DFT results

1. cubic cobalt monosilicide (P213), free-standing (110) slab, 0.62 nm thick,, Si-terminated 12-layer film, both faces cut 0.58 Å above the next Co/Si layer, one-sided ordered N adsorption of 3.7 atoms/nm² on top, at 300 K, conduction along [1-10]: PBEsol on rescaled r2SCAN geometries (remark: not checked against measurements; functionals differ widely on its moments) width-normalized ballistic conductance at ΔE_F = -0.2 eV 2.00 G₀/nm, width-normalized ballistic conductance at ΔE_F = -0.1 eV 2.62 G₀/nm, width-normalized ballistic conductance at ΔE_F = +0.1 eV 3.03 G₀/nm, width-normalized ballistic conductance at ΔE_F = +0.2 eV 2.62 G₀/nm
2. tetragonal niobium phosphide (I41md), free-standing (112) slab, 1.09 nm thick,, 10-atomic-layer slab with inequivalent surfaces, ordered N overlayer adsorbed on the Nb-terminated top at a coverage of 3.4 atoms nm⁻², current in the [1-10] direction at 300 K: RPBE on rescaled r2SCAN geometries (remark: not checked against measurements; functionals differ widely on its moments) width-normalized ballistic conductance at ΔE_F = -0.2 eV 1.46 G₀/nm, width-normalized ballistic conductance at ΔE_F = -0.1 eV 1.67 G₀/nm, width-normalized ballistic conductance at ΔE_F = +0.1 eV 3.01 G₀/nm, width-normalized ballistic conductance at ΔE_F = +0.2 eV 3.13 G₀/nm
3. hexagonal osmium (P63/mmc), free-standing (0001) slab, 0.65 nm thick,, slab of 3 atomic layers, ordered O adlayer (7.7 atoms/nm²) on the top surface, 300 K, transport along [1-100]: PBEsol + non-self-consistent spin-orbit coupling on rescaled r2SCAN geometries (remark: not checked against measurements) ballistic conductance divided by width (G_b/W) 8.85 G₀/nm, ballistic conductance per unit cross-sectional area 1.06 ×10¹⁵ S/m², ballistic conductance per unit area normalised by its bulk value 0.972, conductivity normalised by its bulk value at the same constant τ 0.670, ballistic conductance relative to the clean film along the same crystal direction 0.730
4. cubic tantalum (Im-3m), free-standing (111) slab, 2.96 nm thick,, conduction along [1-21] at 300 K, 31 atomic planes thick: DFT (r2SCAN) (remark: not checked against measurements; magnetic here, unlike the bulk, perhaps spuriously; functionals differ widely on its moments) ballistic conductance divided by width (G_b/W) 28.9 G₀/nm, ballistic conductance per unit cross-sectional area 0.757 ×10¹⁵ S/m², ballistic conductance per unit area normalised by its bulk value 0.441, conductivity normalised by its bulk value at the same constant τ 0.239, ballistic conductance fraction max(G↑, G↓)/(G↑ + G↓) 50 %
5. Ni (Fm-3m), free-standing 0.8 nm thick (111) film, 4 atomic layers, 300 K, current along [10-1]: DFT (PBEsol) (remark: not checked against measurements) ballistic conductance divided by width (G_b/W) 16.3 G₀/nm, ballistic conductance per unit cross-sectional area 1.58 ×10¹⁵ S/m², ballistic conductance per unit area normalised by its bulk value 0.828, conductivity normalised by its bulk value at the same constant τ 0.855, majority-spin fraction of the ballistic conductance 34 %
6. tetragonal Os2Al3 (I4/mmm), free-standing (101) slab, 0.36 nm thick,, atomic layers: 6, termination: Al on both faces, as-cut spacing to next Al layer: 0.59 Å, temperature: 300 K, transport direction: [1-1-1]: RPBE on rescaled r2SCAN geometries (remark: not checked against measurements) width-normalized ballistic conductance at ΔE_F = -0.2 eV 0.968 G₀/nm, width-normalized ballistic conductance at ΔE_F = -0.1 eV 1.08 G₀/nm, width-normalized ballistic conductance at ΔE_F = +0.1 eV 1.40 G₀/nm, width-normalized ballistic conductance at ΔE_F = +0.2 eV 1.07 G₀/nm
7. tetragonal ditantalum silicide (I4/mcm), free-standing (110) slab, 0.29 nm thick,, [1-1-1] transport at 300 K, 3 atomic layers, two Ta-terminated surfaces with an as-cut outer Ta–Si interlayer distance of 0.75 Å: PBEsol + non-self-consistent spin-orbit coupling on rescaled r2SCAN geometries (remark: not checked against measurements; the relaxation wasn't fully converged; functionals differ widely on its moments) ballistic conductance divided by width (G_b/W) 4.24 G₀/nm, ballistic conductance per unit cross-sectional area 1.13 ×10¹⁵ S/m², ballistic conductance per unit area normalised by its bulk value 3.84, conductivity normalised by its bulk value at the same constant τ 4.10
8. trigonal ditantalum nitride (P-3m1), free-standing (0001) slab, 3.92 nm thick,, [1-100] transport at 300 K, 24 atomic layers, two Ta-terminated surfaces with an as-cut outer Ta–N interlayer distance of 1.26 Å: PBEsol + non-self-consistent spin-orbit coupling on rescaled r2SCAN geometries (remark: not checked against measurements) width-normalized ballistic conductance at ΔE_F = -0.2 eV 29.4 G₀/nm, width-normalized ballistic conductance at ΔE_F = -0.1 eV 25.0 G₀/nm, width-normalized ballistic conductance at ΔE_F = +0.1 eV 27.5 G₀/nm, width-normalized ballistic conductance at ΔE_F = +0.2 eV 27.7 G₀/nm
9. tetragonal Al3Hf (I4/mmm), free-standing (101) slab, 1.16 nm thick,, D0₂₂ structure, 13 atomic layers, Al-terminated on both faces with the cut 0.90 Å above the next Al layer, 300 K, current along [010]: PBEsol on rescaled r2SCAN geometries (remark: not checked against measurements; partly reconstructed from the ideal cut) width-normalized ballistic conductance at ΔE_F = -0.2 eV 6.81 G₀/nm, width-normalized ballistic conductance at ΔE_F = -0.1 eV 6.52 G₀/nm, width-normalized ballistic conductance at ΔE_F = +0.1 eV 5.03 G₀/nm, width-normalized ballistic conductance at ΔE_F = +0.2 eV 4.81 G₀/nm
10. cubic gold (Fm-3m), free-standing (111) slab, 1.19 nm thick,, slab of 5 atomic layers, ordered H adlayer (6.8 atoms/nm²) on the top surface, 300 K, transport along [1-21]: PBEsol + non-self-consistent spin-orbit coupling on rescaled r2SCAN geometries (remark: not checked against measurements) width-normalized ballistic conductance at ΔE_F = -0.2 eV 10.7 G₀/nm, width-normalized ballistic conductance at ΔE_F = -0.1 eV 10.2 G₀/nm, width-normalized ballistic conductance at ΔE_F = +0.1 eV 10.5 G₀/nm, width-normalized ballistic conductance at ΔE_F = +0.2 eV 11.1 G₀/nm
11. MoP (P-6m2), free-standing 1.13 nm thick (11-20) film, 7 atomic layers, with 5.6 Cl atoms/nm² adsorbed in an ordered layer on the top face, 300 K, current along [0001]: DFT (r2SCAN) (remark: not checked against measurements; magnetic here, unlike the bulk, perhaps spuriously; functionals differ widely on its moments; the adsorbed atoms are so close that they probably repel and overlap) ballistic conductance divided by width (G_b/W) 6.80 G₀/nm, ballistic conductance per unit cross-sectional area 0.465 ×10¹⁵ S/m², ballistic conductance per unit area normalised by its bulk value 0.633, conductivity normalised by its bulk value at the same constant τ 0.417, majority-spin fraction of the ballistic conductance 58 %, ballistic conductance relative to the clean film along the same crystal direction 1.01
12. TiAl (P4/mmm), free-standing 1.16 nm thick (111) film, indices of the four-atom cell, 5 atomic layers, 300 K, current along [1-10]: RPBE on rescaled r2SCAN geometries (remark: not checked against measurements) ballistic conductance divided by width (G_b/W) 7.44 G₀/nm, ballistic conductance per unit cross-sectional area 0.493 ×10¹⁵ S/m², ballistic conductance per unit area normalised by its bulk value 0.585, conductivity normalised by its bulk value at the same constant τ 0.412, majority-spin fraction of the ballistic conductance 50 %